the study of a defect (r2SCAN+rVV10, against HSE06's band edges, with one trapped carrier's self-interaction removed) run on BPSe2S2 [P1], Be on B's site finished: E_form (mid-gap Fermi level, growth conditions favoring the defect) = 0.32 eV
the study of a defect (r2SCAN, against HSE06's band edges, with one trapped carrier's self-interaction removed) run on CaPdF4 [#140], Na_Ca finished: E_form (mid-gap Fermi level, growth conditions favoring the defect) = -0.21 eV
the study of a defect (r2SCAN+rVV10, against HSE06's band edges) run on ThSnI6 [#11], In_Sn finished: E_form (mid-gap Fermi level, growth conditions favoring the defect) = 0.23 eV, emission peak energy = 1.31 eV, classical capture barrier height in the configuration coordinate diagram = 0.72 eV
the study of a defect (r2SCAN+rVV10, against HSE06's band edges) run on LiSrCuSe2 [#62], H_i finished: E_form (mid-gap Fermi level, growth conditions favoring the defect) = 1.93 eV, defect formation energy of interstitial hydrogen in the +1 charge state for E_F at the top of the valence band = 1.26 eV